{"compound": "tetragonal Pt₅Rh₃", "space_group": "I4/mmm, no. 139", "system": "Ag_Pt center (next to 6 Pt and 6 Rh), substitution level 1/20", "method": "HSE06", "D(E) averaged from about 0.4 eV below to about 0.4 eV above EF [states/eV per atom]": 1.128}
{"compound": "tetragonal AlCu₂Ta", "space_group": "P4mm, no. 99", "system": "neutral Ta_Al center, supercell of 32 atoms", "method": "LDA", "D(E) averaged from about 0.4 eV below to about 0.4 eV above EF [states/eV per atom]": 0.413}
{"compound": "InGa2", "space_group": "Fd-3m", "system": "Pb substituting for In, 1 in 8", "method": "r2SCAN+rVV10", "remark": "doubtful", "D(E) averaged from about 0.4 eV below to about 0.4 eV above EF [states/eV per atom]": 0.454}
{"compound": "monoclinic Cu₄Ni₃Hf₂", "space_group": "C2/m, no. 12", "system": "Mn_Hf center, substitution level 1/8", "method": "HSE06", "D(E) averaged from about 0.4 eV below to about 0.4 eV above EF [states/eV per atom]": 0.344, "degree of spin polarisation around EF [%]": 3.28, "net μ_spin per cell [μB]": 4.261, "highest spin moment of any atom [μB]": 4.377}
{"compound": "triclinic In₆TeSe₃S₄", "space_group": "P1, no. 1", "method": "r²SCAN", "D(E) averaged from about 0.4 eV below to about 0.4 eV above EF [states/eV per atom]": 0.197, "alloy formation enthalpy from the C2/m parent compounds In₃Se₂S₂ and In₃Te₂S₂ [meV atom⁻¹]": 3.320}
{"compound": "Ta3B2", "space_group": "P4/mbm", "system": "Sb substituting for Ta (12-fold site), 1 in 18", "method": "HSE12s", "D(E) averaged from about 0.4 eV below to about 0.4 eV above EF [states/eV per atom]": 0.235}
{"compound": "orthorhombic AgRh₂Y₅", "space_group": "Fmmm, no. 69", "method": "GGA-PBEsol", "D(E) averaged from about 0.4 eV below to about 0.4 eV above EF [states/eV per atom]": 0.911}
{"compound": "hexagonal IrBa", "space_group": "P6₃/mmc, no. 194", "system": "Pd_Ir center (site 1 of 2), substitution level 1/16", "method": "HSE06", "remark": "doubtful: the cells may differ in a second way, such as a distortion that only some of them made, so their differences needn't come from the stated change", "D(E) averaged from about 0.4 eV below to about 0.4 eV above EF [states/eV per atom]": 0.709}
{"compound": "G-phase Al₁₂Mn", "method": "SCAN", "D(E) averaged from about 0.4 eV below to about 0.4 eV above EF [states/eV per atom]": 0.259}
{"compound": "tetragonal InPd₂La₂", "space_group": "P4/mbm, no. 127", "system": "Ag_Pd center, substitution level 1/12", "method": "r²SCAN", "D(E) averaged from about 0.4 eV below to about 0.4 eV above EF [states/eV per atom]": 0.634}
{"compound": "tetragonal CrSi", "space_group": "P4/nmm, no. 129", "method": "vdW-DF-cx", "D(E) averaged from about 0.4 eV below to about 0.4 eV above EF [states/eV per atom]": 0.472}
{"compound": "orthorhombic Ni₅Ti₃", "space_group": "Amm2, no. 38", "method": "r²SCAN", "D(E) averaged from about 0.4 eV below to about 0.4 eV above EF [states/eV per atom]": 0.826}
{"compound": "tetragonal Bi₂Cu₂LaS₂O₄", "space_group": "I4/mmm, no. 139", "method": "r2SCAN+D3(BJ)-ATM", "D(E) averaged from about 0.4 eV below to about 0.4 eV above EF [states/eV per atom]": 0.357}
{"compound": "cubic TiF₃", "system": "Ru_Ti center, substitution level 1/8", "method": "r²SCAN", "D(E) averaged from about 0.4 eV below to about 0.4 eV above EF [states/eV per atom]": 0.356, "degree of spin polarisation around EF [%]": 98.68, "net μ_spin per cell [μB]": 6, "highest spin moment of any atom [μB]": 0.816}
{"compound": "orthorhombic In₄NAs₃", "space_group": "Amm2, no. 38", "system": "neutral In_As center (site 1 of 2), supercell of 32 atoms", "method": "SOGGA", "D(E) averaged from about 0.4 eV below to about 0.4 eV above EF [states/eV per atom]": 0.201}
{"compound": "trigonal NiZr₃Hf₃Sb₂", "space_group": "P31m, no. 157", "system": "neutral Vac_Sb center, supercell of 27 atoms", "method": "GGA-PBEsol", "D(E) averaged from about 0.4 eV below to about 0.4 eV above EF [states/eV per atom]": 0.907}
{"compound": "hexagonal NiY₂Ge₃", "space_group": "P6/mmm, no. 191", "system": "neutral Vac_Ni center, supercell of 24 atoms", "method": "HSE06", "D(E) averaged from about 0.4 eV below to about 0.4 eV above EF [states/eV per atom]": 0.290}
{"compound": "rhombohedral Cu₂V₆TiTa₃", "space_group": "R3m, no. 160", "method": "r2SCAN+SOC", "D(E) averaged from about 0.4 eV below to about 0.4 eV above EF [states/eV per atom]": 1.104}
{"compound": "monoclinic W₃TaS₅Se₃", "space_group": "Cm, no. 8", "system": "neutral S_Se center (site 1 of 3), supercell of 24 atoms", "method": "HSE06+D3(BJ)", "D(E) averaged from about 0.4 eV below to about 0.4 eV above EF [states/eV per atom]": 0.182}
{"compound": "tetragonal Al₂Ga₂La", "space_group": "I4/mmm, no. 139", "system": "Ge_Al center, doped with 10% germanium", "method": "GGA-PBEsol", "D(E) averaged from about 0.4 eV below to about 0.4 eV above EF [states/eV per atom]": 0.429}
{"compound": "tetragonal In₉Y₂Ca", "space_group": "P4/mmm, no. 123", "system": "neutral Vac_In center (site 2 of 4), supercell of 24 atoms", "method": "HSEsol", "remark": "doubtful", "D(E) averaged from about 0.4 eV below to about 0.4 eV above EF [states/eV per atom]": 0.419}
{"compound": "Nb5In", "space_group": "P4/mmm", "method": "LDA", "D(E) averaged from about 0.4 eV below to about 0.4 eV above EF [states/eV per atom]": 0.856}
{"compound": "monoclinic AlMoHf₆", "space_group": "C2/m, no. 12", "method": "GGA-PBEsol", "D(E) averaged from about 0.4 eV below to about 0.4 eV above EF [states/eV per atom]": 0.891}
{"compound": "hexagonal CuNbSe₂", "space_group": "P6₃mc, no. 186", "system": "neutral Hᵢ center, supercell of 32 atoms", "method": "MS1", "D(E) averaged from about 0.4 eV below to about 0.4 eV above EF [states/eV per atom]": 0.239}